Crystal; Symmetry; Theory; Formation enthalpy [eV per atom]; lab value
TiTa₂Si; Cmcm, #63; DFT-r2SCAN; -0.42; -
Ni6ZnAl3; P21/m; DFT-r2SCAN; -0.46; -
Mg₇Ga₂Al₂; C2/m, #12; DFT-r2SCAN; -0.02; -
Ca₄Au₅Si₂; P2/m, #10; DFT-r2SCAN; -0.69; -
Ni(NO₃)₂; Pmn2₁, #31; r²SCAN+U; -0.57; Ni(NO3)2 (phase not stated): formation enthalpy = -102.2 kcal/mol (298 K)
Tb₂DyYN₄; P2/m, #10; DFT-r2SCAN; -1.96; -
TiNbMo₄; Cmmm, #65; DFT-r2SCAN; -0.14; -
CsFe₂As₂; I4/mmm, #139; DFT-r2SCAN; -0.41; -
Y3InC3; Pmma; DFT-r2SCAN; -0.52; -
Ca₂TiPt₄Ga₃; P4̄m2, #115; DFT-r2SCAN; -0.95; -
Ba₂In₄Ga₃Bi; P4̄m2, #115; DFT-r2SCAN; -0.44; -
Ni2CoSe6; C2/m; r²SCAN+rVV10; -0.32; -
Zr3Tc2Al; P4/mmm; DFT-r2SCAN; -0.50; -
YTi₂Rh₄Al; R3̄m, #166; DFT-r2SCAN; -0.87; -
FrTbZnSe₃; Cmcm, #63; r²SCAN+rVV10; -1.64; -
HfZn₂Al₅; C2/m, #12; DFT-r2SCAN; -0.15; -